Formula  Case  Functional  Remark  Dopant or impurity segregation energy, bulk Cu substitutional site as zero (negative if trapped) [eV]
Zr solute atom at the [001] symmetric tilt Σ5 (310) grain boundary in face-centred cubic Cu  replacing the most tightly squeezed copper atom, one solute atom for every 0.81 nm²  r²SCAN  this method missed its lab check; the solute relaxes over 1 Å off that site  -0.22